A freestanding sheet of ordered Sn$_{0.5}$Ge$_{0.5}$STe$_{0.5}$Se$_{0.5}$ was studied in DFT (PBEsol), where its mean density of states in a window of roughly ±0.4 eV centred on E$_F$ equals 0.302 states/eV per atom.

In substituting for Sn in Ba2ZrSnO6 (space group P4/mmm) (1 in 4) was studied in DFT (PBEsol) (remark: doubtful), where its total magnetic moment per cell equals 0.435 Bohr magnetons and its largest local spin magnetic moment μ$_{spin}$ equals 0.022 Bohr magnetons.

Within DFT-LDA, a neutral vacancy on the Ga sublattice (site 6 of 8) in ordered GaP$_{0.375}$As$_{0.375}$Sb$_{0.25}$ (space group Pm) (32-atom host supercell) is found to have a computed energy gap between occupied and unoccupied states of 0.000 eV.

A neutral In vacancy (site 3 of 3) in ScInN2 (space group Amm2) (24-atom cell, from the pure elements) was studied in WC (remark: doubtful: it includes the strain energy of another functional's geometry), where its E$_f$ equals 4.66 eV.

the corundum-type Rh$_2$O$_3$(0001) surface (t$_{film}$ = 4.7 Å) was studied in RPBE, where its workfunction equals 5.02 eV.

ZrTiSi2 (space group P21/m) was studied in PET-MAD-S 1.6 (machine-learned potential), where its compression modulus equals 134 GPa.

Within DFT (PBE), the In$_2$GaAs$_3$(100) surface (space group I$\bar{4}$m2) (t$_{film}$ = 4.2 Å) is found to have an EA of 3.87 eV.

Within optB88-vdW, a sheet of TaIrTe4 is found to have an ionization potential of 4.54 eV.